{"formula": "Si vacancy with N in place of C beside it near the interface of SiO2 on the polar faces of 4H-SiC", "case": "distance from interface 1 3.2 Å, within 4H-SiC, (0001) Si-face in contact with SiO2", "xc": "DFT (r2SCAN)", "remark": "one site in one model; shallow levels aren't counted; a broken-symmetry spin state", "most stable defect charge state at the valence-band edge of 4H-SiC [e]": 0.00, "q(E_F = E_C), 4H-SiC [e]": -3}
{"formula": "titanium disilicide (TiSi2)", "sg": "Cmcm, orthorhombic", "case": "vacancy-mediated migration of Ni, Si-site substitution plus Si vacancy, a < c < b cell convention", "xc": "RPBE on r²SCAN geometries", "remark": "not checked against measurements", "impurity–vacancy binding energy (positive if attractive) [eV]": -0.21}
{"formula": "amorphous gallium zinc oxide with an atomic Ga:Zn ratio of 1:1", "case": "Zn atom (with a share of the trapped electrons; neighbours O at 1.92, 1.99 and 2.00 Å; nearest metal Zn at 2.55 Å; 1.64 Å from the defect) at an O vacancy (charge 0; the missing O was bonded to 1 Ga and 3 Zn; nearest metals Zn at 1.6 Å, Zn at 1.6 Å, Zn at 1.9 Å, Ga at 2.2 Å and Ga at 3.2 Å)", "xc": "DFT (r2SCAN)", "remark": "a learned potential made the glass", "gain ΔN_s in sphere-integrated s-state occupation, referenced to the same atom in the defect-free system": 0.05}
{"formula": "ordered AlSb0.5As0.5", "sg": "P-4m2, tetragonal", "case": "I atom occupying an As lattice site (I_{As}), ordered alloy", "xc": "DD-RSH-CAM", "r_min(I–Al), charge state q = +2 [Å]": 2.90, "Δr(I) from the lattice site, q = +2 [Å]": 0.00, "r_min(I–Al), charge state q = +1 [Å]": 2.90, "Δr(I) from the lattice site, q = +1 [Å]": 0.01}
{"formula": "reaction IrCl3* + Si* → IrCl2* + SiCl* on Si-terminated IrSi(011) (axes b < a < c) precovered with 7.6 Si per nm²", "case": "lateral cell area: 1.57 nm²", "xc": "harmonic transition-state theory on RPBE//rev-vdW-DF2", "remark": "an adsorbed state may be short-lived; it may split as it lands; the surface itself rearranges; may be too fast, as any rise to the separated fragments isn't counted", "log10 k_fwd (s⁻¹ per site, unit coverages) at 200 °C": 5.6, "log10 k_fwd (s⁻¹ per site, unit coverages) at 300 °C": 6.9, "log10 k_fwd (s⁻¹ per site, unit coverages) at 400 °C": 7.8}
{"formula": "elementary step Al(C2H5)2(Cp)* -> Al(C2H5)(Cp)* + C2H5* on the Al/Sc-terminated Al3Sc(111) slab", "xc": "optB88-vdW//rev-vdW-DF2", "remark": "the same calculation in rev-vdW-DF2 missed its lab check; an adsorbate's ring lies on the surface, and has nearly left its metal", "activation barrier relative to the adsorbed reactant [eV]": 0.35}
{"formula": "monoclinic hafnium oxide", "case": "pair made of a Lu atom occupying a Hf lattice site and an In atom occupying a Hf lattice site (Lu_{Hf}–In_{Hf}), net magnetization 1 μB (q = -1), 0 μB (q = -2), metastable geometry for q = -1", "xc": "hybrid DFT (HSE06)", "remark": "one charge is never the lowest (negative U); the pair isn't bound at some charges; from an extrapolated curve; such values missed their lab check", "Franck–Condon shift d_FC in charge state -1, from the geometry of charge state -2 [eV]": 0.95, "Huang–Rhys factor S for relaxation in charge state -1 from the geometry of charge state -2": 32}
{"formula": "Co", "sg": "Fm-3m", "case": "free-standing 1.1 nm thick (110) film, 9 atomic layers, 300 K, current along [1-10]", "xc": "DFT (PBEsol)", "remark": "not checked against measurements; a lower magnetic state may have been missed", "G_ball/W [G₀/nm]": 19.5, "G_ballistic/A [×10¹⁵ S/m²]": 1.37, "per-area ballistic conductance ratio (G/A)/(G/A)_bulk": 0.823, "conductivity relative to bulk at the same constant relaxation time": 0.798, "percentage of ballistic conductance carried by majority-spin electrons [%]": 42}
{"formula": "amorphous InGaZnO4 surface with 6.9 OH groups per nm²", "case": "band of the Ga-O stretch of OH bonded to Ga (one mode per cell) at the reacting site after the step O-SiH3* + H2O → O-SiH2(OH)* + H2 (earlier: SiH3(NiPr2) binds at O-H and loses NiPr2 as HNiPr2), A_cell = 1.2 nm²", "xc": "DFT (PBEsol)", "remark": "such values missed their lab check in r2SCAN+rVV10; one small patch, and a learned potential made the glass; the product may have lower forms", "wave number (harmonic) [cm^-1]": 583}
{"formula": "conversion of surface-bound cyclo[CCCH2CH2CHCHCH2CH2] to cyclo[CCCH2CH2CCHCH2CH2] by O adatoms, with OH* as co-product, on Ir(100)", "xc": "harmonic transition-state theory on rev-vdW-DF2", "remark": "this method missed its lab check on barriers", "log10 k_fwd (s⁻¹ per site, unit coverages) at 200 °C": 2.4, "log10 k_fwd (s⁻¹ per site, unit coverages) at 300 °C": 4.2, "log10 k_fwd (s⁻¹ per site, unit coverages) at 400 °C": 5.5, "common logarithm of the rate constant of the back reaction in s⁻¹ per site, at 300 °C and unit coverages": 0.4}
{"formula": "α-cristobalite SiO2(101) slab bearing 4.9 single silanols (≡Si-OH) per square nanometer of surface", "case": "band of the symmetric C-H stretch of CH3 bonded to Al (4 modes per cell) at the reacting site after the step O-SiMe3* + Al2Me6 → O-Al2Me5* + SiMe4 (earlier: SiMe3(NMe2) binds at O-H and loses NMe2 as HNMe2), A_cell = 1.6 nm²", "xc": "DFT (PBEsol)", "remark": "not checked against measurements; the product may have lower forms; rough, from few k-points", "integrated IR absorption intensity per cell, summed over both in-plane polarisations [km/mol]": 61}
{"formula": "gas-phase oxidative-addition pathway from MoI4 + CH3OH to MoH(CH3O)I4", "xc": "ωB97M-V//ωB97X-D3(BJ)", "remark": "this method missed its lab check on activation energies; spin-contaminated", "Δ‡H at 298 K (singlet PES, referenced to separated reactants) [kJ mol⁻¹]": 201.1}
{"formula": "zirconium (Zr)", "sg": "P63/mmc, hexagonal", "case": "solute Hf atoms", "xc": "DFT (r2SCAN)", "remark": "this method missed its lab check on differences between solutes", "equilibrium activation energy for diffusion by the vacancy mechanism, relative to its most stable site [eV]": 3.23}
{"formula": "germanium (Ge)", "case": "N–vacancy pair (V_{Ge}–N_{Ge}), at the measured lattice, charge 0, spin 1/2, about Cs symmetry, nucleus: Ge with 4 Ge at 2.44 to 2.47 Å, 4.17 Å from the atom with the most spin, mean of 2 alike", "xc": "PBEsol on HSE06 geometries", "remark": "probably depends on the cell's size; sensitive to the k-mesh", "local spin population from Voronoi analysis [electrons]": 0.032}
{"formula": "tungsten carbide (WC)", "sg": "P-6m2, hexagonal", "case": "structure type WC, shear plane (0001), shear direction [1-100], constant 8 GPa confining pressure, otherwise relaxed, stress and strain zeroed after hydrostatic loading", "xc": "DFT (r2SCAN)", "ΔH_strain at 15.7% shear strain [meV/atom]": 232.6, "ΔH_strain at 17.5% shear strain [meV/atom]": 277.1, "ΔH_strain at 21% shear strain [meV/atom]": 355.9}
{"formula": "zinc blende Zn0.67Mg0.33O with Se on 8.33% of the anion sites", "case": "cell and ions relaxed to zero stress, single Zn32Mg16O44Se4 SQS cell", "xc": "DFT (PBEsol)", "remark": "the same calculation in HSE06 missed its lab check", "calculated band gap (counting any defect levels) [eV]": 0.63}
{"formula": "platinum (Pt)", "sg": "Fm-3m, cubic", "case": "vanadium on the platinum sublattice at the γ_us configuration for (111) slip by 1/6[11-2]", "xc": "DFT (r2SCAN)", "vanadium Bader net charge at the nearest site to the fault plane [e]": 1.48, "d_min(V–X) at the site nearest the fault plane, X = any neighboring atom [Å]": 2.707, "QTAIM charge of V at a site remote from the fault [e]": 1.48, "shortest interatomic distance to V at a site far from the fault [Å]": 2.718, "defect relaxation volume away from the fault, in the bulk-like region [Å^3]": -2.4}
{"formula": "the gas-phase ligand exchange Ti(CH3)Cl3 + AlCl3 → TiCl4 + Al(CH3)Cl2", "xc": "transition-state theory with Eckart tunneling on PBE0-D3(BJ)//ωB97X-D3(BJ)", "remark": "not checked against measurements; overstated, as the saddle lies below the reactants", "log10 of the high-pressure-limit rate constant (cm³ molecule⁻¹ s⁻¹) at 100 °C": -14.4, "log10 of the high-pressure-limit rate constant (cm³ molecule⁻¹ s⁻¹) at 200 °C": -14.5, "log10 of the high-pressure-limit rate constant (cm³ molecule⁻¹ s⁻¹) at 300 °C": -14.6, "log10 of the high-pressure-limit rate constant (cm³ molecule⁻¹ s⁻¹) at 400 °C": -14.6}
{"formula": "magnesium oxide (MgO)", "case": "S atom occupying an O lattice site (S_{O}), charge +1, spin 1/2, about D2h symmetry, nucleus: Mg with 6 O at 2.07 to 2.18 Å, 4.73 Å from the atom with the most spin, mean of 4 alike", "xc": "DD-PBE0 on HSE06 geometries", "remark": "the isotropic part lacks core polarization", "²⁵Mg Fermi contact term a_iso [MHz]": 0.66, "anisotropic ²⁵Mg hyperfine coupling constant b (A∥ = a + 2b) [MHz]": -0.14}
{"formula": "polar orthorhombic (Pca21) Hf0.5Zr0.5O2 with Ga on 6.25% of the cation sites and P on 6.25% of the cation sites", "case": "stress-free, one quasi-random Hf14Zr14Ga2P2O64 cell, single domain, axis 1 the long one and 3 along the polarization as counted from fluorite", "xc": "DFT (PBEsol)", "remark": "not checked against measurements", "C44 [GPa]": 71, "C55 [GPa]": 66, "C66 [GPa]": 81}
{"formula": "gas-phase reaction Hf(NMe2)3(OAc) → Hf(NMe2)3 + OAc", "xc": "CCSD(T)//PBE0-D3(BJ)", "remark": "not checked against measurements; the program warned about an electronic state", "bond dissociation energy at 298 K (as an enthalpy) [kJ mol⁻¹]": 577.9}
{"formula": "hexagonal boron nitride", "case": "pair made of a N vacancy and a Be atom occupying a B lattice site (V_{N}–Be_{B}), at the measured lattice, charge -2, atom: Be with 2 N at 1.60 Å and 2 B at 2.10 Å, part of the defect", "xc": "r²SCAN ΔSCF", "remark": "such values missed their lab check, which had only other elements; functionals differ on Be's initial-state shifts", "initial-state contribution to the Be 1s core-level shift relative to substitutional Be on the B site in charge state -1 [eV]": 0.90, "final-state screening term in ΔE_B(Be 1s) relative to Be_B(q = -1) [eV]": -0.77}
{"formula": "4H-SiC", "sg": "P63mc", "case": "F on C's site next to a vacancy of C, on the quasi-cubic site of C and the quasi-cubic site of C, net spin 1 μB at charge +2 and 0 μB at charge +1, in a metastable form at charge +1", "xc": "DFT (r2SCAN)", "remark": "such energies were too low in their lab check", "E_em^vert (e⁻ capture, initial q = +2) [eV]": 1.15, "Franck-Condon photoionization energy for electron release from charge +1 [eV]": 2.08, "vertical optical emission energy, defect to valence band, charge +1 before capture [eV]": 0.52, "Franck-Condon photoionization energy for hole release from charge +2 [eV]": 1.46}
{"formula": "the gas-phase ion-pair formation e⁻ + NbF5(py) → NbF5⁻ + pyridine⁺ + e⁻", "case": "py: pyridine", "xc": "r²SCAN-D4//ωB97X-D3(BJ)", "remark": "not checked against measurements", "E_th (thermochemical, 0 K) [eV]": 8.56}
{"formula": "Re", "sg": "P63/mmc", "case": "V migration by the vacancy mechanism, on Re's site, paired with a vacancy of Re", "xc": "DFT (r2SCAN)", "net Bader charge of the V atom in the transition state [e]": 1.03, "μ(V) at the transition state [μ_B]": 0, "relaxation volume at the saddle point [Å^3]": -4.4, "closest V-Re contact in the saddle-point configuration [Å]": 2.50}
{"formula": "HfO2:Eu (Pca2₁, 18.8% cation-site substitution, 4.69% of O sites vacant for charge balance)", "case": "no applied stress, one quasirandom Hf26Eu6O61 supercell, single-domain homogeneous reversal by way of the T phase (P4_2/nmc)", "xc": "HSE06 on r²SCAN+rVV10 geometries", "remark": "not checked against measurements; the polar phase is strongly distorted; a more distorted form of the stress-free polar phase is lower; the tetragonal structure is distorted; the reversed state isn't stable", "E_b to reach the tetragonal phase [meV per formula unit]": 3.6}
{"formula": "bare Ta(110)", "case": "ordered monolayer of the amine C18H39N (R-NH2 → RNH2*, R = octadecyl), 3.72 molecules per nm², 2 per cell", "xc": "optB88-vdW on rev-vdW-DF2 geometries", "remark": "not checked against measurements; noisy by about 0.05 eV", "surface work function prior to functionalisation [eV]": 4.99}
{"formula": "gallium nitride (GaN)", "case": "pair made of a N vacancy and a Mn atom occupying a Ga lattice site (V_{N}–Mn_{Ga}), charge +2, spin 3/2, about Cs symmetry, nucleus: Ga with 3 N at 1.89 to 1.90 Å, 3.48 Å from the atom with the most spin, mean of 2 alike", "xc": "hybrid DFT (HSE06)", "remark": "may be spin-contaminated; the isotropic part lacks core polarization", "⁶⁹Ga principal hyperfine coupling constant (smallest in magnitude) [MHz]": -15.9, "⁶⁹Ga A-tensor eigenvalue of intermediate magnitude [MHz]": -16.4, "largest-magnitude principal value of the ⁶⁹Ga hyperfine tensor [MHz]": -41.7}
{"formula": "silicon (Si)", "case": "Pd interstitial (Pd_{i}), with 1 × 10²⁰ cm⁻³ of charge-neutral defects", "xc": "r²SCAN + T-matrix and Boltzmann transport", "remark": "this method missed its lab check; rough, as an atom is too loosely held to be harmonic", "lattice thermal conductivity κ_L at 300 K for a boundary mean free path of 20 nm [W/m·K]": 13.9, "lattice thermal conductivity κ_L at 300 K for a boundary mean free path of 100 nm [W/m·K]": 28.1, "lattice thermal conductivity κ_L at 300 K for a boundary mean free path of 1000 nm [W/m·K]": 43.8}
{"formula": "zinc-blende InP", "sg": "F-43m", "case": "C on P's site next to C on P's site, charge +1, spin 1/2, about Cs symmetry, nucleus: P with 4 In at 2.54 to 2.61 Å, 4.88 Å from the atom with the most spin, mean of 2 alike", "xc": "hybrid DFT (HSE06)", "remark": "this charge is never the stable one; the isotropic part lacks core polarization", "³¹P HFC A_xx (principal value of smallest magnitude) [MHz]": 74.5, "median-magnitude eigenvalue of A(³¹P) [MHz]": 75.7, "largest-magnitude eigenvalue of A(³¹P) [MHz]": 102}
{"formula": "the gas-phase dissociative ionization e⁻ + Ti(NMe2)3(O2CH) → Ti(NMe2)2(O2CH) + NMe2⁺ (rearranged) + 2 e⁻", "xc": "ωB97M-V//ωB97X-D3(BJ)", "remark": "not checked against measurements", "E_th (thermochemical, 0 K) [eV]": 8.52}
{"formula": "hydroxylated hexagonal La2O3(0001), with 10.0 OH per nm²", "case": "band of the O-H stretch of hydrogen-bonded OH bonded to two La (one mode per cell) at the reacting site before the step O-H* + HfCl4 → O-HfCl3* + HCl, 1.2 nm² cell", "xc": "rev-vdW-DF2", "remark": "not checked against measurements; one of several forms of this termination", "IR intensity per cell with the field normal to the surface [km/mol]": 4.8}